First-principles data

Interstitial bromine (Br<sub>i</sub>) diffusion in wurtzite zinc oxide (No. 186) (path: the lowest for long-range travel, charge -1) was studied in DFT (r2SCAN) (remark: a rival form or path lies close; it may have changed its form; not checked against measurements), where its migration energy at -2% biaxial strain in the (001) plane equals 0.861 eV.